DFT results

GeO2 on Ge(001), O atom (bonded to 3 Ge at 1.84 to 2.00 Å; 5.1 Å from the defect's centre; 1.9 Å into the amorphous GeO2 from the interface) at an O vacancy (charge 0; 4.9 Å into the amorphous GeO2 from the interface) in a stack by r²SCAN ΔSCF on HSE06 geometries (remark: atoms' shifts narrowly missed their lab check; one small model of the interface; atoms move off their sites; not converged with the cell's size) => O 1s CLS vs. mean BE inside defect-free a-GeO2 0.83 eV
SiBr2 adsorbed on tetragonal MoSi2(110) with mixed Mo/Si termination by detailed balance with unit sticking on RPBE//rev-vdW-DF2 (remark: the same calculation in rev-vdW-DF2 missed its lab check on binding energies; some starts fell apart, so it may be short-lived) => log10 of the rate constant for desorption in s⁻¹ at 200 °C -2.9, log10 of the rate constant for desorption in s⁻¹ at 300 °C 0.6, log10 of the rate constant for desorption in s⁻¹ at 400 °C 3.0
hexagonal N1 Nb1 [No. 187], F at a vacancy trap on the N sublattice, F coordination: 6 Nb + 8 N, vacancy E_f included, F ref.: HF with H2 evolved, N ref.: pure element by DFT (r2SCAN) (remark: not checked against measurements) => solution energy E_sol excluding zero-point energy 4.03 eV, ZPE-corrected solution energy 3.98 eV
stepped Al(100) surface with a single Ti adatom at a close-packed step by r²SCAN+rVV10 (remark: this method missed its lab check on barriers; the adatom is metastable, as it's lower once it enters or rearranges the surface; it may sink or react before it hops) => activation energy for adatom hopping on the upper terrace 0.463 eV, ledge diffusion barrier, hopping at the foot of the step 0.261 eV, energy barrier for an adatom at the upper step edge to hop down to the lower terrace 1.344 eV, saddle-point energy for hopping down the step relative to the terrace-diffusion saddle point 0.784 eV, step-edge exchange barrier for downward transport, referenced to the adatom at the upper edge 0.318 eV, Ehrlich–Schwöbel barrier via atomic exchange (saddle-point energy at the step minus that on the terrace) -0.242 eV
gas-phase reaction SiF3OH + H2O → SiF2(OH)2 + HF by PW6B95-D3(BJ)//ωB97X-D3(BJ) (remark: the same calculation in ωB97M-V missed its lab check on activation energies) => Δ‡H at 298 K (singlet PES, referenced to separated reactants) 88.0 kJ/mol
cubic BN, Cu on B's site, charge 0, spin 1, about C2v symmetry, nucleus: N with 3 B at 1.53 to 1.54 Å and 1 Cu at 1.82 Å, 1.82 Å from the atom with the most spin, mean of 2 alike by hybrid DFT (HSE06) => isotropic hyperfine parameter A_iso of ¹⁴N 11.8 MHz, dipolar hyperfine coupling T of ¹⁴N (A∥ = A_iso + 2T) 9.09 MHz, ¹⁴N quadrupole coupling constant e²qQ/h 0.89 MHz, η 0.26, N↑ − N↓ in the atom's Voronoi cell 0.316 electrons, PAW-sphere s spin population of the atom 0.012 electrons
aqueous reaction in which water splits the Si-O bond of the Hf-silicate cluster SiF3-OHf(OH)3, neat H₂O, associative path, 3 added explicit H₂O by ωB97M-V/SMD//B3LYP-D4 (remark: this method missed its lab check; in ωB97M-V/SMD it lies below a neighboring minimum, so is no barrier from that side; includes the metal's uptake of water; the metal may hold too few waters; forms with a further bridge, which can be much lower, were left out) => ΔG(TS4) vs. separated reactants (H transfer, 25 °C) -31.4 kJ/mol
hybrid organosilica glass (SiCOH) with CH2 substituted for one in four bridging oxygens (simulation cell Si32C16O48H32), reaction Si-C + H2S → Si-SH + H-C of one molecule with one Si-C bond, 3-bond average, typical sites by PBE0-D3(BJ) on r²SCAN+rVV10 geometries (remark: barely checked against measurements; the glass is a bond-switching model; probably about 0.2 eV too low, to judge by coupled cluster on molecules) => barrier height ΔE‡ relative to the infinitely separated molecule and glass 2.45 eV, activation energy relative to the molecule's lowest-energy state next to the bond 3.00 eV
amorphous In-Ga-Zn oxide (In:Ga:Zn = 1:4:1), O atom (neighbours Ga at 1.86 Å (which has 4 O), In at 2.06 Å (5 O), In at 2.15 Å (5 O)), defect-free, quenched sample 1, 1 eV broadening, energy scale calibrated to ZnO's measured peak by LAK with a full core hole on r²SCAN geometries (remark: not checked against measurements; a learned potential made the glass) => oxygen K-edge photoabsorption cross section at peak 1 of 3 1.07 Mb, σ_abs at O K-edge peak 2 of 3 0.82 Mb, O K-edge XANES peak cross-section (peak 3 of 3) 0.48 Mb
cubic Al1 As1 [No. 216], shear plane (111), shear direction [11-2], isotropic tension held at 2 GPa, remaining stresses relaxed, with the hydrostatically expanded crystal as the stress and strain reference by DFT (r2SCAN) (remark: on a k-mesh that may miss the band edges) => calculated band-gap energy under 0% shear deformation 1.85 eV, calculated band-gap energy under 1.4% shear deformation 1.77 eV, calculated band-gap energy under 3.5% shear deformation 1.65 eV, calculated band-gap energy under 7% shear deformation 1.44 eV, calculated band-gap energy under 10.5% shear deformation 1.24 eV, calculated band-gap energy under 14% shear deformation 1.03 eV
zincblende GaAs [No. 216], Au-for-Ga substitution (AuGa), lowest-energy configuration for each charge state by DFT (r2SCAN) (remark: the spin is unsure) => V_rel (q = 0) 4.0 Å³, lower bound over defect orientations of the formation energy change per unit tensile biaxial strain in the (001) plane, defect charge 0 -54 meV/%, maximum dE_f/dε over defect orientations for biaxial tensile strain in the (001) plane, charge state 0 -4 meV/%, rate of change of the formation energy with uniaxial-stress tensile strain along [110], q = 0, lowest value over orientations -64 meV/%, rate of change of the formation energy with uniaxial-stress tensile strain along [110], q = 0, highest value over orientations 11 meV/%
cubic Al1 Ru1 [No. 221], Ir diffusing by the vacancy mechanism, on the Al sublattice, in a pair with one Al vacancy by PBEsol on r²SCAN geometries (remark: not checked against measurements; the vacancy wasn't relaxed in its final electronic state; in the lowest pair an atom of Ru has filled the Al vacancy and left its own site empty) => solute–vacancy binding energy (positive = attractive) 1.01 eV